DFT results

Electrons as charge carriers in In₂CuAgSe₄ (I-42m) was studied in r2SCAN + SOC (remark: The undoped crystal's own electrons and holes change the coefficient by 10 μV/K or more up to 10¹⁸ per cm³ at 300 K, up to 10¹⁹ at 600 K and up to 10¹⁹ at 900 K, and the second set's often at heavier doping and lower temperature too. Those values hang on the gap, and on giving electrons and holes the same relaxation time. r2SCAN usually makes a gap too narrow. HSE06 gives these bands a gap of 0.59 eV), where its Seebeck coefficient α for a doping density of 1e+18/cm³ at 600 K equals -68 μV K⁻¹ and its Seebeck coefficient α for a doping density of 1e+19/cm³ at 600 K equals -88 μV K⁻¹. Within HSE06 + SOC, electrons as charge carriers in IrP₃O₉ (P-1) is found to have a Seebeck coefficient α for a doping density of 1e+18/cm³ at 600 K of -719 μV K⁻¹, a Seebeck coefficient α for a doping density of 1e+19/cm³ at 600 K of -521 μV K⁻¹, a Seebeck coefficient α for a doping density of 1e+20/cm³ at 600 K of -324 μV K⁻¹ and a Seebeck coefficient α for a doping density of 1e+21/cm³ at 600 K of -137 μV K⁻¹. Within r2SCAN + SOC, holes in C26H32N4O8Zn (P-1) (remark: The holes are so heavy that they may hop rather than move in bands, which the calculation assumes) is found to have a Seebeck coefficient α for a doping density of 1e+18/cm³ at 600 K of 697 μV K⁻¹, a Seebeck coefficient α for a doping density of 1e+19/cm³ at 600 K of 499 μV K⁻¹, a Seebeck coefficient α for a doping density of 1e+20/cm³ at 600 K of 298 μV K⁻¹ and a Seebeck coefficient α for a doping density of 1e+21/cm³ at 600 K of 71 μV K⁻¹. Within HSE06 + SOC, hole-type charge carriers in LuTlS₂ (R-3m) is found to have a Seebeck coefficient α for a doping density of 1e+18/cm³ at 600 K of 468 μV K⁻¹, a Seebeck coefficient α for a doping density of 1e+19/cm³ at 600 K of 273 μV K⁻¹ and a Seebeck coefficient α for a doping density of 1e+20/cm³ at 600 K of 108 μV K⁻¹. Within r2SCAN + SOC, holes in Ga7AlSb8 (F-43m) (remark: The undoped crystal's own electrons and holes change the coefficient by 10 μV/K or more up to 10¹⁸ per cm³ at 600 K and up to 10¹⁹ at 900 K, and the second set's often at heavier doping and lower temperature too. Those values, of which some even have their sign reversed, hang on the gap, and on giving electrons and holes the same relaxation time. r2SCAN usually makes a gap too narrow. HSE06 gives these bands a gap of 0.76 eV) is found to have a Seebeck coefficient α for a doping density of 1e+18/cm³ at 600 K of 390 μV K⁻¹, a Seebeck coefficient α for a doping density of 1e+19/cm³ at 600 K of 292 μV K⁻¹ and a Seebeck coefficient α for a doping density of 1e+20/cm³ at 600 K of 129 μV K⁻¹. Hole-type charge carriers in VAs₂ (C2/m) was studied in r2SCAN + SOC (remark: The undoped crystal's own electrons and holes change the coefficient by 10 μV/K or more up to 10²¹ per cm³ at 300 K, up to 10²¹ at 600 K and up to 10²¹ at 900 K, and the second set's often at heavier doping and lower temperature too. Those values, of which some even have their sign reversed, hang on the overlap, and on giving electrons and holes the same relaxation time. r2SCAN can close a real gap. HSE06 gives these bands no gap), where its Seebeck coefficient α for a doping density of 1e+18/cm³ at 600 K equals -27 μV K⁻¹, its Seebeck coefficient α for a doping density of 1e+19/cm³ at 600 K equals -26 μV K⁻¹, its Seebeck coefficient α for a doping density of 1e+20/cm³ at 600 K equals -19 μV K⁻¹ and its Seebeck coefficient α for a doping density of 1e+21/cm³ at 600 K equals 49 μV K⁻¹. Within HSE06 + SOC, hole-type charge carriers in Ir₂Ba₃H₁₂ (P-3m1) (remark: The holes are so heavy that they may hop rather than move in bands, which the calculation assumes) is found to have a Seebeck coefficient α for a doping density of 1e+18/cm³ at 600 K of 837 μV K⁻¹, a Seebeck coefficient α for a doping density of 1e+19/cm³ at 600 K of 638 μV K⁻¹, a Seebeck coefficient α for a doping density of 1e+20/cm³ at 600 K of 440 μV K⁻¹ and a Seebeck coefficient α for a doping density of 1e+21/cm³ at 600 K of 239 μV K⁻¹. Within r2SCAN + SOC, hole-type charge carriers in ordered ZnTe₀.₅Se₀.₅ (P-4m2) is found to have a Seebeck coefficient α for a doping density of 1e+18/cm³ at 600 K of 543 μV K⁻¹, a Seebeck coefficient α for a doping density of 1e+19/cm³ at 600 K of 350 μV K⁻¹, a Seebeck coefficient α for a doping density of 1e+20/cm³ at 600 K of 185 μV K⁻¹ and a Seebeck coefficient α for a doping density of 1e+21/cm³ at 600 K of 72 μV K⁻¹. Hole-type charge carriers in BiAg₂LaS₄ (P2/m) was studied in HSE06 + SOC, where its Seebeck coefficient α for a doping density of 1e+18/cm³ at 600 K equals 610 μV K⁻¹, its Seebeck coefficient α for a doping density of 1e+19/cm³ at 600 K equals 414 μV K⁻¹, its Seebeck coefficient α for a doping density of 1e+20/cm³ at 600 K equals 236 μV K⁻¹ and its Seebeck coefficient α for a doping density of 1e+21/cm³ at 600 K equals 74 μV K⁻¹. Within HSE06 + SOC, hole-type charge carriers in portlandite CaO₂H₂ is found to have a Seebeck coefficient α for a doping density of 1e+18/cm³ at 600 K of 785 μV K⁻¹, a Seebeck coefficient α for a doping density of 1e+19/cm³ at 600 K of 587 μV K⁻¹, a Seebeck coefficient α for a doping density of 1e+20/cm³ at 600 K of 390 μV K⁻¹ and a Seebeck coefficient α for a doping density of 1e+21/cm³ at 600 K of 204 μV K⁻¹. Hole-type charge carriers in AlYGeO₅ (Pbam) was studied in r2SCAN + SOC (remark: The holes are so heavy that they may hop rather than move in bands, which the calculation assumes), where its Seebeck coefficient α for a doping density of 1e+18/cm³ at 600 K equals 825 μV K⁻¹, its Seebeck coefficient α for a doping density of 1e+19/cm³ at 600 K equals 627 μV K⁻¹, its Seebeck coefficient α for a doping density of 1e+20/cm³ at 600 K equals 428 μV K⁻¹ and its Seebeck coefficient α for a doping density of 1e+21/cm³ at 600 K equals 228 μV K⁻¹. Within r2SCAN + SOC, electrons as charge carriers in omeiite (OsAs₂) (Pnnm) (remark: The undoped crystal's own electrons and holes change the coefficient by 10 μV/K or more up to 10¹⁸ per cm³ at 600 K and up to 10¹⁹ at 900 K, and the second set's often at heavier doping and lower temperature too. Those values hang on the gap, and on giving electrons and holes the same relaxation time. r2SCAN usually makes a gap too narrow. HSE06 gives these bands a gap of 1.20 eV) is found to have a Seebeck coefficient α for a doping density of 1e+18/cm³ at 600 K of -675 μV K⁻¹, a Seebeck coefficient α for a doping density of 1e+19/cm³ at 600 K of -513 μV K⁻¹, a Seebeck coefficient α for a doping density of 1e+20/cm³ at 600 K of -318 μV K⁻¹ and a Seebeck coefficient α for a doping density of 1e+21/cm³ at 600 K of -139 μV K⁻¹. Hole-type charge carriers in Nb₂CuSrO₆F (I-4m2) was studied in HSE06 + SOC (remark: The holes are so heavy that they may hop rather than move in bands, which the calculation assumes), where its Seebeck coefficient α for a doping density of 1e+18/cm³ at 600 K equals 784 μV K⁻¹, its Seebeck coefficient α for a doping density of 1e+19/cm³ at 600 K equals 586 μV K⁻¹, its Seebeck coefficient α for a doping density of 1e+20/cm³ at 600 K equals 388 μV K⁻¹ and its Seebeck coefficient α for a doping density of 1e+21/cm³ at 600 K equals 192 μV K⁻¹. Within HSE06 + SOC, hole-type charge carriers in Be₂RbF₅ (C2) (remark: The holes are so heavy that they may hop rather than move in bands, which the calculation assumes) is found to have a Seebeck coefficient α for a doping density of 1e+18/cm³ at 600 K of 880 μV K⁻¹, a Seebeck coefficient α for a doping density of 1e+19/cm³ at 600 K of 681 μV K⁻¹, a Seebeck coefficient α for a doping density of 1e+20/cm³ at 600 K of 483 μV K⁻¹ and a Seebeck coefficient α for a doping density of 1e+21/cm³ at 600 K of 286 μV K⁻¹. Within HSE06 + SOC, hole-type charge carriers in ordered SrHf₀.₇₅Ti₀.₂₅O₃ (P-1) is found to have a Seebeck coefficient α for a doping density of 1e+18/cm³ at 600 K of 822 μV K⁻¹, a Seebeck coefficient α for a doping density of 1e+19/cm³ at 600 K of 624 μV K⁻¹, a Seebeck coefficient α for a doping density of 1e+20/cm³ at 600 K of 426 μV K⁻¹ and a Seebeck coefficient α for a doping density of 1e+21/cm³ at 600 K of 233 μV K⁻¹. Holes in Zn2OSe (I-42d) was studied in r2SCAN + SOC (remark: The undoped crystal's own electrons and holes change the coefficient by 10 μV/K or more up to 10¹⁸ per cm³ at 900 K, and the second set's often at heavier doping and lower temperature too. Those values hang on the gap, and on giving electrons and holes the same relaxation time. r2SCAN usually makes a gap too narrow. HSE06 gives these bands a gap of 1.80 eV), where its Seebeck coefficient α for a doping density of 1e+18/cm³ at 600 K equals 746 μV K⁻¹, its Seebeck coefficient α for a doping density of 1e+19/cm³ at 600 K equals 548 μV K⁻¹, its Seebeck coefficient α for a doping density of 1e+20/cm³ at 600 K equals 352 μV K⁻¹ and its Seebeck coefficient α for a doping density of 1e+21/cm³ at 600 K equals 168 μV K⁻¹. Within r2SCAN + SOC, electrons as charge carriers in C₂₀H₁₂FeN₈Pt (P-1) (remark: The undoped crystal's own electrons and holes change the coefficient by 10 μV/K or more up to 10¹⁸ per cm³ at 900 K, and the second set's often at heavier doping and lower temperature too. Those values hang on the gap, and on giving electrons and holes the same relaxation time. r2SCAN usually makes a gap too narrow. HSE06 gives these bands a gap of 2.79 eV; The electrons are so heavy that they may hop rather than move in bands, which the calculation assumes) is found to have a Seebeck coefficient α for a doping density of 1e+18/cm³ at 600 K of -738 μV K⁻¹, a Seebeck coefficient α for a doping density of 1e+19/cm³ at 600 K of -539 μV K⁻¹, a Seebeck coefficient α for a doping density of 1e+20/cm³ at 600 K of -339 μV K⁻¹ and a Seebeck coefficient α for a doping density of 1e+21/cm³ at 600 K of -123 μV K⁻¹. Within r2SCAN + SOC, hole-type charge carriers in Mg₃PN (P4/mbm) is found to have a Seebeck coefficient α for a doping density of 1e+18/cm³ at 600 K of 586 μV K⁻¹, a Seebeck coefficient α for a doping density of 1e+19/cm³ at 600 K of 389 μV K⁻¹, a Seebeck coefficient α for a doping density of 1e+20/cm³ at 600 K of 202 μV K⁻¹ and a Seebeck coefficient α for a doping density of 1e+21/cm³ at 600 K of 83 μV K⁻¹. Holes in MgScO(BO3) (Pnma) was studied in r2SCAN + SOC, where its Seebeck coefficient α for a doping density of 1e+18/cm³ at 600 K equals 777 μV K⁻¹, its Seebeck coefficient α for a doping density of 1e+19/cm³ at 600 K equals 579 μV K⁻¹, its Seebeck coefficient α for a doping density of 1e+20/cm³ at 600 K equals 381 μV K⁻¹ and its Seebeck coefficient α for a doping density of 1e+21/cm³ at 600 K equals 188 μV K⁻¹. Within r2SCAN + SOC, hole-type charge carriers in CrP₂ (C2/m) (remark: The undoped crystal's own electrons and holes change the coefficient by 10 μV/K or more up to 10²¹ per cm³ at 300 K, up to 10²¹ at 600 K and up to 10²¹ at 900 K, and the second set's often at heavier doping and lower temperature too. Those values hang on the overlap, and on giving electrons and holes the same relaxation time. r2SCAN can close a real gap. HSE06 gives these bands no gap) is found to have a Seebeck coefficient α for a doping density of 1e+18/cm³ at 600 K of 17 μV K⁻¹, a Seebeck coefficient α for a doping density of 1e+19/cm³ at 600 K of 17 μV K⁻¹, a Seebeck coefficient α for a doping density of 1e+20/cm³ at 600 K of 17 μV K⁻¹ and a Seebeck coefficient α for a doping density of 1e+21/cm³ at 600 K of 15 μV K⁻¹. Hole-type charge carriers in Mg₄B₆O₁₂S (I-43m) was studied in r2SCAN + SOC, where its Seebeck coefficient α for a doping density of 1e+18/cm³ at 600 K equals 793 μV K⁻¹, its Seebeck coefficient α for a doping density of 1e+19/cm³ at 600 K equals 595 μV K⁻¹, its Seebeck coefficient α for a doping density of 1e+20/cm³ at 600 K equals 397 μV K⁻¹ and its Seebeck coefficient α for a doping density of 1e+21/cm³ at 600 K equals 203 μV K⁻¹. Electrons in GaSi3C3N (Pm) was studied in HSE06 + SOC, where its Seebeck coefficient α for a doping density of 1e+18/cm³ at 600 K equals -532 μV K⁻¹, its Seebeck coefficient α for a doping density of 1e+19/cm³ at 600 K equals -335 μV K⁻¹, its Seebeck coefficient α for a doping density of 1e+20/cm³ at 600 K equals -154 μV K⁻¹ and its Seebeck coefficient α for a doping density of 1e+21/cm³ at 600 K equals -65 μV K⁻¹. Electrons as charge carriers in KAuS₂O₈ (C2/c) was studied in r2SCAN + SOC (remark: The electrons are so heavy that they may hop rather than move in bands, which the calculation assumes), where its Seebeck coefficient α for a doping density of 1e+18/cm³ at 600 K equals -797 μV K⁻¹, its Seebeck coefficient α for a doping density of 1e+19/cm³ at 600 K equals -598 μV K⁻¹, its Seebeck coefficient α for a doping density of 1e+20/cm³ at 600 K equals -399 μV K⁻¹ and its Seebeck coefficient α for a doping density of 1e+21/cm³ at 600 K equals -195 μV K⁻¹. Hole-type charge carriers in ordered Ba₀.₅Sr₀.₅Te₂ (P4/nbm) was studied in HSE06 + SOC, where its Seebeck coefficient α for a doping density of 1e+18/cm³ at 600 K equals 495 μV K⁻¹, its Seebeck coefficient α for a doping density of 1e+19/cm³ at 600 K equals 300 μV K⁻¹ and its Seebeck coefficient α for a doping density of 1e+20/cm³ at 600 K equals 127 μV K⁻¹. Within HSE06 + SOC, electrons in InGa2As3 (Cc) is found to have a Seebeck coefficient α for a doping density of 1e+18/cm³ at 600 K of -220 μV K⁻¹ and a Seebeck coefficient α for a doping density of 1e+19/cm³ at 600 K of -81 μV K⁻¹. Hole-type charge carriers in ordered BeSnAs₁.₅P₀.₅ (C2) was studied in r2SCAN + SOC (remark: The undoped crystal's own electrons and holes change the coefficient by 10 μV/K or more up to 10¹⁸ per cm³ at 900 K, and the second set's often at heavier doping and lower temperature too. Those values hang on the gap, and on giving electrons and holes the same relaxation time. r2SCAN usually makes a gap too narrow. HSE06 gives these bands a gap of 1.26 eV), where its Seebeck coefficient α for a doping density of 1e+18/cm³ at 600 K equals 527 μV K⁻¹, its Seebeck coefficient α for a doping density of 1e+19/cm³ at 600 K equals 336 μV K⁻¹, its Seebeck coefficient α for a doping density of 1e+20/cm³ at 600 K equals 174 μV K⁻¹ and its Seebeck coefficient α for a doping density of 1e+21/cm³ at 600 K equals 69 μV K⁻¹. Holes in CsSn2Cl5 (I4/mcm) was studied in HSE06 + SOC, where its Seebeck coefficient α for a doping density of 1e+18/cm³ at 600 K equals 757 μV K⁻¹, its Seebeck coefficient α for a doping density of 1e+19/cm³ at 600 K equals 558 μV K⁻¹, its Seebeck coefficient α for a doping density of 1e+20/cm³ at 600 K equals 360 μV K⁻¹ and its Seebeck coefficient α for a doping density of 1e+21/cm³ at 600 K equals 165 μV K⁻¹. Electrons as charge carriers in MoMgBa₂O₆ (Fm-3m) was studied in r2SCAN + SOC, where its Seebeck coefficient α for a doping density of 1e+18/cm³ at 600 K equals -718 μV K⁻¹, its Seebeck coefficient α for a doping density of 1e+19/cm³ at 600 K equals -520 μV K⁻¹, its Seebeck coefficient α for a doping density of 1e+20/cm³ at 600 K equals -323 μV K⁻¹ and its Seebeck coefficient α for a doping density of 1e+21/cm³ at 600 K equals -143 μV K⁻¹. Within r2SCAN + SOC, electrons in Sr2Cu2S3 (C2/m) (remark: The undoped crystal's own electrons and holes change the coefficient by 10 μV/K or more up to 10¹⁸ per cm³ at 900 K, and the second set's often at heavier doping and lower temperature too. Those values hang on the gap, and on giving electrons and holes the same relaxation time. r2SCAN usually makes a gap too narrow. HSE06 gives these bands a gap of 1.84 eV) is found to have a Seebeck coefficient α for a doping density of 1e+18/cm³ at 600 K of -564 μV K⁻¹, a Seebeck coefficient α for a doping density of 1e+19/cm³ at 600 K of -368 μV K⁻¹, a Seebeck coefficient α for a doping density of 1e+20/cm³ at 600 K of -182 μV K⁻¹ and a Seebeck coefficient α for a doping density of 1e+21/cm³ at 600 K of -46 μV K⁻¹. Electrons as charge carriers in Ga₂BiOF₇ (Imm2) was studied in HSE06 + SOC, where its Seebeck coefficient α for a doping density of 1e+18/cm³ at 600 K equals -753 μV K⁻¹, its Seebeck coefficient α for a doping density of 1e+19/cm³ at 600 K equals -555 μV K⁻¹, its Seebeck coefficient α for a doping density of 1e+20/cm³ at 600 K equals -357 μV K⁻¹ and its Seebeck coefficient α for a doping density of 1e+21/cm³ at 600 K equals -166 μV K⁻¹. Electrons as charge carriers in V₂SrO₂F₈ (C2/m) was studied in r2SCAN + SOC (remark: The electrons are so heavy that they may hop rather than move in bands, which the calculation assumes), where its Seebeck coefficient α for a doping density of 1e+18/cm³ at 600 K equals -839 μV K⁻¹, its Seebeck coefficient α for a doping density of 1e+19/cm³ at 600 K equals -640 μV K⁻¹, its Seebeck coefficient α for a doping density of 1e+20/cm³ at 600 K equals -442 μV K⁻¹ and its Seebeck coefficient α for a doping density of 1e+21/cm³ at 600 K equals -242 μV K⁻¹. Electrons as charge carriers in Ta₃SbP₆O₂₄ (R3) was studied in r2SCAN + SOC (remark: The electrons are so heavy that they may hop rather than move in bands, which the calculation assumes), where its Seebeck coefficient α for a doping density of 1e+18/cm³ at 600 K equals -756 μV K⁻¹, its Seebeck coefficient α for a doping density of 1e+19/cm³ at 600 K equals -557 μV K⁻¹, its Seebeck coefficient α for a doping density of 1e+20/cm³ at 600 K equals -358 μV K⁻¹ and its Seebeck coefficient α for a doping density of 1e+21/cm³ at 600 K equals -155 μV K⁻¹.